With HSE06, we obtain for Y2AuTe (Cmcm) a MFP below which phonons contribute 50% of κ_lat at 300 K (HSE06, BTE) of 14.5 nm, a 4-phonon scattering normalised by total scattering for heat-transporting modes at 300 K (phonon Boltzmann equation, HSE06 hybrid DFT) of 10.7 % and a HSE06 gain in phonon thermal conductivity at 300 K on removing isotope scattering of 1.02 %.
With HSE06, we obtain for Ho5CuS4 (C2/m, no. 12) a MFP below which phonons contribute 50% of κ_lat at 300 K (HSE06, BTE) of 95.9 nm and a 4-phonon scattering normalised by total scattering for heat-transporting modes at 300 K (phonon Boltzmann equation, HSE06 hybrid DFT) of 15.7 %.
With HSE06, we obtain for CuCrSe2 (R3m) a MFP below which phonons contribute 50% of κ_lat at 300 K (HSE06, BTE) of 44.8 nm and a 4-phonon scattering normalised by total scattering for heat-transporting modes at 300 K (phonon Boltzmann equation, HSE06 hybrid DFT) of 17.0 %.
Calculations on murdochite-type Ni6MnO8 with HSE06 yield a MFP below which phonons contribute 50% of κ_lat at 300 K (HSE06, BTE) of 93.5 nm and a 4-phonon scattering normalised by total scattering for heat-transporting modes at 300 K (phonon Boltzmann equation, HSE06 hybrid DFT) of 5.0 %.